DFT results

YTaN₂ [R-3m] by PBEsol => lowest zone-center optical phonon frequency (negative if imaginary) 128.8 cm-1
Li₂GeZrSe₄ [P2/m], P(Se) defect (next to 1 Ge, 3 Li and 2 Zr), 1 in 16 by BLYP (remark: doubtful: it includes the strain energy of another functional's geometry) => ΔE_sub 1.6 eV
L12 PtNi3 [Pm-3m], (311) surface, 5.4 Å film by PBEsol+DMFT => theoretical E_g 0.0 eV
Fe5Co4Ni [P4/m], (110) surface, 8.8 Å film by HSE06 => magnetic moment 2.5 μB/atom
MgTiIrAl [F-43m], (110) surface, 4.4 Å film by r2SCAN+SOC => electron affinity χ 4.1 eV
Zr₂Ru₃NiGe₃ [Amm2] by LDA => density of electronic states g(E) within roughly 0.4 eV on either side of the Fermi level 0.664 states/eV per atom
Pb₄CdSe₃Te₂ [C2/m] by PBEsol => average volume per atom 29 Å^3/atom
Ba₃Ag₄Sn₂ (001) surface [C2/m], 9.3 Å film by MS-PBEl => density of electronic states g(E) within roughly 0.2 eV on either side of the Fermi level 0.745 states/eV per atom
Ti₃Sn (100) surface [I4/mmm], 8.0 Å film by optPBE-vdW (remark: doubtful: it includes the strain energy of another functional's geometry) => surface energy per unit area 1.6 J/m^2
HfZrIr₆B [F-43m] by MACE-MPA-0 (machine-learned potential) => E_form -0.8 eV/atom
SnSi₁₀C [Pm], neutral Va(Si) defect (site 1 of 10), 48-atom cell by r2SCAN (remark: doubtful) => net spin magnetization integrated over the cell 0.000 μB, maximum spin magnetic moment on a single atom 0.000 μB
ordered W₀.₅Mo₀.₅GeSi [Amm2], neutral Va(Mo) defect, 36-atom cell by AM05 => density of electronic states g(E) within roughly 0.4 eV on either side of the Fermi level 0.170 states/eV per atom
Ti₅Mo [P-1], neutral Va(Mo) defect, 36-atom cell by r2SCAN => largest atomic shift in the host crystal 0.213 Å
Pt₃Au₂, film, in (0001) orientation,, about 12 Å thick ({111} on the underlying cubic axes), with Ni for the outermost Pt by LDA => density of electronic states g(E) within roughly 0.2 eV on either side of the Fermi level 1.732 states/eV per atom, spin polarization near E_F -75.30 %, maximum spin magnetic moment on a single atom 0.638 μB
Mg₇CoGe₆O₂₁ [P-1], close pair by r2SCANh (remark: doubtful) => theoretical largest spacing between adjacent energy levels near the Fermi level 2.453 eV
BaScAuS₃ [Cmcm], neutral Sᵢ defect, 36-atom cell by HSE06 => theoretical largest spacing between adjacent energy levels near the Fermi level 2.175 eV, theoretical energy of the lowest unoccupied state relative to the highest occupied state 2.175 eV